PBEsol run on Au₅Ge₃F in P1, No. 1 finished: formation enthalpy = -0.2 eV/atom
r2SCAN run on Y₂PtAs₂ in P6₃/mmc, No. 194 finished: formation enthalpy = -1.5 eV/atom
r2SCAN run on aluminum arsenate in P-42₁m, No. 113 finished: formation enthalpy = -2.2 eV/atom [measured: AlAsO4 (P3121): formation enthalpy -1431.1 kJ/mol, or -2.4721 eV/atom (298.15 K)]
HSE06+D3 run on ScSn₂SbS₆ in P1, No. 1 finished: formation enthalpy = -0.9 eV/atom
r2SCAN run on YMgFe₂ in P6₃/mmc, No. 194 finished: formation enthalpy = 0.3 eV/atom
r2SCAN run on Cr₈FeSi₃ in P4₂/mmc, No. 131 finished: formation enthalpy = -0.1 eV/atom
r2SCAN run on Al2MoO5 in C2/m finished: formation enthalpy = -2.7 eV/atom
r2SCAN run on Sr8Mo6O21 in R3, no spin finished: formation enthalpy = -2.6 eV/atom